First-principles data

## amorphous InGaZnO<sub>4</sub> quenched at 3 K/ps, O atom (bonded to 2 Ga and 2 Zn; 3.15 Å from the defect) at an O vacancy (charge 0; the missing O was bonded to 2 In, 1 Ga and 1 Zn; nearest metals Ga at 1.5 Å, Zn at 1.8 Å, In at 2.0 Å, In at 2.5 Å and Zn at 3.3 Å)
HSE06 on r2SCAN geometries results
remark: such values missed their lab check; a learned potential made the glass
oxygen-17 quadrupolar coupling C_Q: 3.17 MHz

## unimolecular decomposition of SiF(OSiH<sub>3</sub>)(g) to Si(OSiH<sub>3</sub>)(g) and F(g)
CCSD(T)//ωB97X-D3(BJ) results
remark: not checked against measurements
BDE at 0 K: 6.56 eV

## Mo (space group Im-3m, #229), chlorine diffusing interstitially, HCl and H<sub>2</sub> partial pressures of 1 bar each, dilute-solution approximation, compound formation neglected
r2SCAN+rVV10 + harmonic transition-state theory on rescaled r2SCAN geometries and vibrations results
remark: not checked against measurements
log₁₀ of the permeability Φ (atoms m⁻¹ s⁻¹) at 100 °C: -80.4
log₁₀ of the permeability Φ (atoms m⁻¹ s⁻¹) at 400 °C: -37.0
log₁₀ of the permeability Φ (atoms m⁻¹ s⁻¹) at 800 °C: -16.8

## amorphous In-Ga-Zn oxide (In:Ga:Zn = 5:1:6), O atom (bonded to 3 In and 1 Zn; to 2 In and 1 Zn without the defect; 3.42 Å from the defect) at an O vacancy holding one H (charge -1; as H on metal; the missing O was bonded to 2 In and 2 Zn; nearest metals Zn at 2.0 Å, Zn at 2.1 Å, In at 2.1 Å, In at 2.3 Å and In at 3.7 Å)
LAK on r2SCAN geometries results
remark: such values missed their lab check; a learned potential made the glass; metals trap two of the electrons, and in HSE06 such forms are almost never as stable as charge +1; includes a lasting rearrangement of the glass
oxygen-17 quadrupolar coupling C_Q: 1.78 MHz

## T-phase (P42/nmc) ZrO<sub>2</sub> (100) film with 8 layers of metal ions and vacuum on both sides, orientation given in the axes of a 3.6 × 3.6 × 5.2 Å cell, both faces clean
HSE06 on r2SCAN+rVV10 geometries results
remark: not checked against measurements; the film left that phase as it relaxed, and what it became depends on the search; the k-mesh can miss a band edge
ionization energy averaged over both surfaces: 6.69 eV
mean of the top- and bottom-surface EAs: 1.59 eV
calculated band gap (counting any surface states): 5.10 eV

## GaAs (space group F-43m), O on As's site at the intrinsic stacking fault on (111), charge +1
r2SCAN (VASP) results
remark: not checked against measurements; uncertain by about 0.005 eV from the potential step across the fault
dopant segregation energy at the site closest to the fault plane, taken from the side of the polar fault with the lower dopant energy, negative values meaning segregation is favored: -0.031 eV
dopant segregation energy at the most favorable site near the fault, taken from the side of the polar fault with the lower dopant energy, negative values meaning segregation is favored: -0.032 eV

## gaseous HCOOMe, name: methyl formate
r2SCAN-D4//ωB97X-D3(BJ) results
remark: this method's mean absolute error is over its lab check's limit
vertical ionization energy: 10.82 eV

## O vacancy with 2 neighboring O replaced by 2 N, near the a-HfO<sub>2</sub>/a-InGa<sub>3</sub>Zn<sub>2</sub>O<sub>8</sub> interface, in the amorphous InGa<sub>3</sub>Zn<sub>2</sub>O<sub>8</sub>, 0.7 Å away from interface 1
HSE06 hybrid DFT results
remark: one site in one model; a metastable level; the glass itself may hold the carrier; this method missed its lab check
Fermi level above the amorphous InGa<sub>3</sub>Zn<sub>2</sub>O<sub>8</sub> VBM at which charge states -1 and -2 have equal formation energy: 2.81 eV

## NH<sub>2</sub>/NH-terminated β-Si<sub>3</sub>N<sub>4</sub>(0001) (6.0 NH<sub>2</sub> nm⁻², 6.0 NH nm⁻²), band of the Si-N stretch of NH2 bonded to Si (mixed with the motion of the slab's own bonds; 4 modes per cell) at the reacting site before the step N-H* + MoF6 → N-MoF5* + HF, cell area 1.5 nm²
rev-vdW-DF2 results
d<sub>avg</sub> of the bonds involved in the stretching mode: 1.741 Å

## (111) surface of TiN with a full oxygen overlayer where the next nitrogen layer would lie and hydrogen on every third oxygen atom, Al atom (bonded to 3 C, and to O of the surface) of intact adsorbed AlMe3, coverage 1.08 × 10¹⁴ cm⁻²
r2SCAN+rVV10 results
remark: an idealized termination
length of the Al–C bond: 1.99 Å
r(Al_ads–O_surf): 1.91 Å
Δz above the uppermost heavy atom of the adsorbate-free surface: 1.9 Å

## In(acac)3 adsorbed on α-cristobalite SiO2(101) with 4.9 single silanols per nm², associative (non-dissociative) adsorption at 0.61 nm⁻²
ωB97M-V//r2SCAN+rVV10 results
remark: the same calculation in r2SCAN+rVV10 missed its lab check
E<sub>ads</sub> (negative for stable adsorption): -1.52 eV

## gas-phase protolysis Mo(N(CH3)2)4 + HCl → Mo(N(CH3)2)3Cl + HN(CH3)2
PBE0-D3(BJ)//ωB97X-D3(BJ) results
remark: the same calculation in ωB97M-V missed its lab check on activation energies
enthalpic barrier at 298 K from infinitely separated reactants along the singlet reaction path: -7.1 kJ mol⁻¹

## cleavage of the Si–O bond in SiF<sub>3</sub>-OSi(CH<sub>3</sub>)<sub>3</sub> (a model cluster for a silylated oxide or low-k dielectric) by aqueous OH⁻, 3 additional explicit water molecules, 1 M etchant, associative mechanism
ωB97M-V/SMD//B3LYP-D4 results
remark: this method missed its lab check
TS4 electronic energy relative to infinitely separated reactants (Si-O bond scission): -101.5 kJ mol⁻¹
electronic energy of the post-reaction complex with respect to the separated reactants: -136.2 kJ mol⁻¹

## gas-phase reaction Ir(C5Me5)(CO)2 + H2 → IrH(CO)2 + C5Me5H
CCSD(T)//PBE0-D3(BJ) results
remark: not checked against measurements
298 K reaction enthalpy: 221.2 kJ mol⁻¹

## pristine (-111) facet of m-HfO<sub>2</sub>, surface O atom (bonded to H and 2 Hf; 0.1 Å above the adsorbate-free surface's top heavy atom) beside reacted H2O2 (split into HO2 (on Hf) and H (on O)), coverage 0.76 × 10¹⁴ cm⁻²
r2SCAN ΔSCF on r2SCAN+rVV10 geometries results
remark: its lab check passed, but had no case like this; other products may be lower
O 1s BE (vs. E<sub>vac</sub> of the adsorbate-free surface, one-point calibration to experiment): 537.19 eV
binding energy offset of the oxygen 1s photoemission peak from the substrate's own peak: 1.71 eV
O 1s core-level shift excluding final-state screening, relative to the same line of the substrate: 0.52 eV
final-state component of the O 1s CLS (referenced to the substrate line): 1.19 eV

## pair of neutral Cl and Pb atoms in vacuum, head-on impact, CM-frame energies, lowest electronic state obtained
scalar-relativistic ωB97M-V results
remark: not checked against measurements
r<sub>min</sub> at 300 eV: 0.867 Å
r<sub>min</sub> at 1000 eV: 0.624 Å
r<sub>min</sub> at 3000 eV: 0.4355 Å